Computed values

Task: estimate the PET-OMat-S (machine-learned potential) result for K₅NBr₂ (P4/mmm, No. 123) (at p = 0.5 GPa).
Answer: volume per atom 33 Å^3/atom